Relaxed structures from a DFT study of these cases, among others:
- a parallel bilayer of CdCl2 in AbC AbC stacking; sites lettered from the bottom, anions in capitals
- a parallel bilayer of CdCl2 in AbC BcA stacking; sites lettered from the bottom, anions in capitals
- a parallel bilayer of CdCl2 midway between AbC AbC and AbC BcA stacking; sites lettered from the bottom, anions in capitals
- a parallel bilayer of CdCl2 in AbC CaB stacking; sites lettered from the bottom, anions in capitals
- a parallel bilayer of CdCl2 sliding from AbC AbC to AbC BcA stacking; sites lettered from the bottom, anions in capitals
- a parallel bilayer of CdCl2 with its upper layer shifted 1/6 of the cell's long diagonal from AbC CaB stacking; sites lettered from the bottom, anions in capitals
- a parallel bilayer of CdCl2 with its upper layer shifted 5/12 of the cell's long diagonal from AbC CaB stacking; sites lettered from the bottom, anions in capitals
- a parallel bilayer of CdCl2 with its upper layer shifted 7/12 of the cell's long diagonal from AbC CaB stacking; sites lettered from the bottom, anions in capitals

They can include metastable forms, forms that only their symmetry keeps from distorting, and reference structures, such as a clean host or a free molecule. Many lattices were held, and may come from another functional.

A free-standing sheet (2 Cd and 4 Cl atoms), relaxed in r2SCAN+rVV10:
6
Lattice="3.3017 -1.9062 0 3.3017 1.9062 0 0 0 24" pbc="T T F"
Cl 0 0 7.276
Cd 2.201 0 8.728
Cl 4.402 0 10.179
Cl 4.402 0 13.821
Cd 0 0 15.272
Cl 2.201 0 16.724

A free-standing sheet (2 Cd and 4 Cl atoms), relaxed in r2SCAN+rVV10 with the layers' lateral shift held:
6
Lattice="3.3017 -1.9062 0 3.3017 1.9062 0 0 0 24" pbc="T T F"
Cl 0.008 0 7.407
Cd 2.204 0 8.859
Cl 4.391 0 10.309
Cl 5.514 0 13.691
Cd 1.098 0 15.141
Cl 3.294 0 16.593

A free-standing sheet (2 Cd and 4 Cl atoms), relaxed in r2SCAN+rVV10:
6
Lattice="3.3017 -1.9062 0 3.3017 1.9062 0 0 0 24" pbc="T T F"
Cl 0 0 7.61
Cd 2.201 0 9.062
Cl 4.402 0 10.51
Cl 0 0 13.49
Cd 2.201 0 14.938
Cl 4.402 0 16.39

A free-standing sheet (2 Cd and 4 Cl atoms), relaxed in r2SCAN+rVV10 with the layers' lateral shift held:
6
Lattice="3.3017 -1.9062 0 3.3017 1.9062 0 0 0 24" pbc="T T F"
Cl 6.6 0 7.571
Cd 2.2 0 9.023
Cl 4.408 0 10.472
Cl 0.545 0 13.528
Cd 2.753 0 14.977
Cl 4.956 0 16.429

A free-standing sheet (2 Cd and 4 Cl atoms), relaxed in r2SCAN+rVV10 with the layers' lateral shift held:
6
Lattice="3.3017 -1.9062 0 3.3017 1.9062 0 0 0 24" pbc="T T F"
Cl 6.603 0 7.548
Cd 2.201 0 8.999
Cl 4.404 0 10.448
Cl 1.099 0 13.552
Cd 3.302 0 15.001
Cl 5.504 0 16.452

A free-standing sheet (2 Cd and 4 Cl atoms), relaxed in r2SCAN+rVV10 with the layers' lateral shift held:
6
Lattice="3.3017 -1.9062 0 3.3017 1.9062 0 0 0 24" pbc="T T F"
Cl 0.003 0 7.574
Cd 2.202 0 9.026
Cl 4.399 0 10.474
Cl 1.654 0 13.526
Cd 3.851 0 14.974
Cl 6.05 0 16.426

A free-standing sheet (2 Cd and 4 Cl atoms), relaxed in r2SCAN+rVV10:
6
Lattice="3.3017 -1.9062 0 3.3017 1.9062 0 0 0 24" pbc="T T F"
Cl 0 0 7.612
Cd 2.201 0 9.064
Cl 4.402 0 10.511
Cl 2.201 0 13.489
Cd 4.402 0 14.936
Cl 0 0 16.388

A free-standing sheet (2 Cd and 4 Cl atoms), relaxed in r2SCAN+rVV10 with the layers' lateral shift held:
6
Lattice="3.3017 -1.9062 0 3.3017 1.9062 0 0 0 24" pbc="T T F"
Cl 6.596 0 7.408
Cd 2.199 0 8.86
Cl 4.412 0 10.31
Cl 3.292 0 13.69
Cd 5.505 0 15.14
Cl 1.108 0 16.592

A free-standing sheet (2 Cd and 4 Cl atoms), relaxed in rev-vdW-DF2:
6
Lattice="3.319 -1.9162 0 3.319 1.9162 0 0 0 24" pbc="T T F"
Cl 0 0 7.279
Cd 2.213 0 8.738
Cl 4.425 0 10.197
Cl 4.425 0 13.803
Cd 0 0 15.262
Cl 2.213 0 16.721

A free-standing sheet (2 Cd and 4 Cl atoms), relaxed in rev-vdW-DF2 with the layers' lateral shift held:
6
Lattice="3.319 -1.9162 0 3.319 1.9162 0 0 0 24" pbc="T T F"
Cl 0.01 0 7.409
Cd 2.216 0 8.868
Cl 4.413 0 10.326
Cl 5.544 0 13.674
Cd 1.103 0 15.132
Cl 3.309 0 16.591

A free-standing sheet (2 Cd and 4 Cl atoms), relaxed in rev-vdW-DF2:
6
Lattice="3.319 -1.9162 0 3.319 1.9162 0 0 0 24" pbc="T T F"
Cl 0 0 7.606
Cd 2.213 0 9.065
Cl 4.425 0 10.522
Cl 0 0 13.478
Cd 2.213 0 14.935
Cl 4.425 0 16.394

A free-standing sheet (2 Cd and 4 Cl atoms), relaxed in rev-vdW-DF2 with the layers' lateral shift held:
6
Lattice="3.319 -1.9162 0 3.319 1.9162 0 0 0 24" pbc="T T F"
Cl 6.633 0 7.571
Cd 2.211 0 9.03
Cl 4.433 0 10.487
Cl 0.546 0 13.513
Cd 2.768 0 14.97
Cl 4.984 0 16.429

A free-standing sheet (2 Cd and 4 Cl atoms), relaxed in rev-vdW-DF2 with the layers' lateral shift held:
6
Lattice="3.319 -1.9162 0 3.319 1.9162 0 0 0 24" pbc="T T F"
Cl 6.637 0 7.542
Cd 2.212 0 9.002
Cl 4.427 0 10.458
Cl 1.104 0 13.542
Cd 3.32 0 14.998
Cl 5.533 0 16.458

A free-standing sheet (2 Cd and 4 Cl atoms), relaxed in rev-vdW-DF2 with the layers' lateral shift held:
6
Lattice="3.319 -1.9162 0 3.319 1.9162 0 0 0 24" pbc="T T F"
Cl 0.002 0 7.566
Cd 2.213 0 9.025
Cl 4.423 0 10.481
Cl 1.662 0 13.519
Cd 3.872 0 14.975
Cl 6.083 0 16.434

A free-standing sheet (2 Cd and 4 Cl atoms), relaxed in rev-vdW-DF2:
6
Lattice="3.319 -1.9162 0 3.319 1.9162 0 0 0 24" pbc="T T F"
Cl 0 0 7.597
Cd 2.213 0 9.056
Cl 4.425 0 10.512
Cl 2.213 0 13.488
Cd 4.425 0 14.944
Cl 0 0 16.403

A free-standing sheet (2 Cd and 4 Cl atoms), relaxed in rev-vdW-DF2 with the layers' lateral shift held:
6
Lattice="3.319 -1.9162 0 3.319 1.9162 0 0 0 24" pbc="T T F"
Cl 6.63 0 7.407
Cd 2.21 0 8.866
Cl 4.437 0 10.324
Cl 3.308 0 13.676
Cd 5.534 0 15.134
Cl 1.115 0 16.593

A free-standing sheet (2 Cd and 4 Cl atoms), relaxed in optB86b-vdW:
6
Lattice="3.3072 -1.9094 0 3.3072 1.9094 0 0 0 24" pbc="T T F"
Cl 0 0 7.277
Cd 2.205 0 8.741
Cl 4.41 0 10.205
Cl 4.41 0 13.795
Cd 0 0 15.259
Cl 2.205 0 16.723

A free-standing sheet (2 Cd and 4 Cl atoms), relaxed in optB86b-vdW with the layers' lateral shift held:
6
Lattice="3.3072 -1.9094 0 3.3072 1.9094 0 0 0 24" pbc="T T F"
Cl 0.01 0 7.407
Cd 2.208 0 8.871
Cl 4.396 0 10.334
Cl 5.526 0 13.666
Cd 1.099 0 15.129
Cl 3.297 0 16.593

A free-standing sheet (2 Cd and 4 Cl atoms), relaxed in optB86b-vdW:
6
Lattice="3.3072 -1.9094 0 3.3072 1.9094 0 0 0 24" pbc="T T F"
Cl 0 0 7.599
Cd 2.205 0 9.063
Cl 4.41 0 10.525
Cl 0 0 13.475
Cd 2.205 0 14.937
Cl 4.41 0 16.401

A free-standing sheet (2 Cd and 4 Cl atoms), relaxed in optB86b-vdW with the layers' lateral shift held:
6
Lattice="3.3072 -1.9094 0 3.3072 1.9094 0 0 0 24" pbc="T T F"
Cl 6.609 0 7.565
Cd 2.203 0 9.029
Cl 4.417 0 10.491
Cl 0.544 0 13.509
Cd 2.758 0 14.971
Cl 4.966 0 16.435

A free-standing sheet (2 Cd and 4 Cl atoms), relaxed in optB86b-vdW with the layers' lateral shift held:
6
Lattice="3.3072 -1.9094 0 3.3072 1.9094 0 0 0 24" pbc="T T F"
Cl 6.613 0 7.536
Cd 2.204 0 9
Cl 4.411 0 10.462
Cl 1.1 0 13.538
Cd 3.308 0 15
Cl 5.513 0 16.464

A free-standing sheet (2 Cd and 4 Cl atoms), relaxed in optB86b-vdW with the layers' lateral shift held:
6
Lattice="3.3072 -1.9094 0 3.3072 1.9094 0 0 0 24" pbc="T T F"
Cl 0.002 0 7.56
Cd 2.205 0 9.024
Cl 4.407 0 10.485
Cl 1.657 0 13.515
Cd 3.858 0 14.976
Cl 6.061 0 16.44

A free-standing sheet (2 Cd and 4 Cl atoms), relaxed in optB86b-vdW:
6
Lattice="3.3072 -1.9094 0 3.3072 1.9094 0 0 0 24" pbc="T T F"
Cl 0 0 7.591
Cd 2.205 0 9.055
Cl 4.41 0 10.516
Cl 2.205 0 13.484
Cd 4.41 0 14.945
Cl 0 0 16.409

A free-standing sheet (2 Cd and 4 Cl atoms), relaxed in optB86b-vdW with the layers' lateral shift held:
6
Lattice="3.3072 -1.9094 0 3.3072 1.9094 0 0 0 24" pbc="T T F"
Cl 6.605 0 7.405
Cd 2.202 0 8.869
Cl 4.422 0 10.332
Cl 3.295 0 13.668
Cd 5.515 0 15.131
Cl 1.112 0 16.595

A free-standing sheet (2 Cd and 4 Cl atoms), relaxed in LDA:
6
Lattice="3.245 -1.8735 0 3.245 1.8735 0 0 0 23" pbc="T T F"
Cl 0 0 6.875
Cd 2.163 0 8.306
Cl 4.327 0 9.737
Cl 4.327 0 13.263
Cd 0 0 14.694
Cl 2.163 0 16.125

A free-standing sheet (2 Cd and 4 Cl atoms), relaxed in LDA with the layers' lateral shift held:
6
Lattice="3.245 -1.8735 0 3.245 1.8735 0 0 0 23" pbc="T T F"
Cl 0.006 0 7.005
Cd 2.165 0 8.435
Cl 4.319 0 9.867
Cl 5.416 0 13.133
Cd 1.08 0 14.565
Cl 3.239 0 15.995

A free-standing sheet (2 Cd and 4 Cl atoms), relaxed in LDA:
6
Lattice="3.245 -1.8735 0 3.245 1.8735 0 0 0 23" pbc="T T F"
Cl 0 0 7.219
Cd 2.163 0 8.649
Cl 4.327 0 10.081
Cl 0 0 12.919
Cd 2.163 0 14.351
Cl 4.327 0 15.781

A free-standing sheet (2 Cd and 4 Cl atoms), relaxed in LDA with the layers' lateral shift held:
6
Lattice="3.245 -1.8735 0 3.245 1.8735 0 0 0 23" pbc="T T F"
Cl 6.486 0 7.182
Cd 2.162 0 8.612
Cl 4.332 0 10.044
Cl 0.536 0 12.956
Cd 2.705 0 14.388
Cl 4.871 0 15.818

A free-standing sheet (2 Cd and 4 Cl atoms), relaxed in LDA with the layers' lateral shift held:
6
Lattice="3.245 -1.8735 0 3.245 1.8735 0 0 0 23" pbc="T T F"
Cl 6.489 0 7.149
Cd 2.163 0 8.579
Cl 4.328 0 10.01
Cl 1.08 0 12.99
Cd 3.245 0 14.421
Cl 5.409 0 15.851

A free-standing sheet (2 Cd and 4 Cl atoms), relaxed in LDA with the layers' lateral shift held:
6
Lattice="3.245 -1.8735 0 3.245 1.8735 0 0 0 23" pbc="T T F"
Cl 0.002 0 7.177
Cd 2.164 0 8.607
Cl 4.325 0 10.038
Cl 1.625 0 12.962
Cd 3.785 0 14.393
Cl 5.948 0 15.823

A free-standing sheet (2 Cd and 4 Cl atoms), relaxed in LDA:
6
Lattice="3.245 -1.8735 0 3.245 1.8735 0 0 0 23" pbc="T T F"
Cl 0 0 7.213
Cd 2.163 0 8.643
Cl 4.327 0 10.074
Cl 2.163 0 12.926
Cd 4.327 0 14.357
Cl 0 0 15.787

A free-standing sheet (2 Cd and 4 Cl atoms), relaxed in LDA with the layers' lateral shift held:
6
Lattice="3.245 -1.8735 0 3.245 1.8735 0 0 0 23" pbc="T T F"
Cl 6.486 0 7.004
Cd 2.162 0 8.434
Cl 4.332 0 9.865
Cl 3.239 0 13.135
Cd 5.41 0 14.566
Cl 1.086 0 15.996

A free-standing sheet (2 Cd and 4 Cl atoms), relaxed in r2SCAN+rVV10 with the layers' lateral shift held:
6
Lattice="3.3017 -1.9062 0 3.3017 1.9062 0 0 0 24" pbc="T T F"
Cl 3.301 1.899 7.488
Cd 2.201 -0.002 8.94
Cl 4.403 0.009 10.39
Cl 1.099 0.467 13.61
Cd 3.302 0.479 15.06
Cl 5.503 0.484 16.512
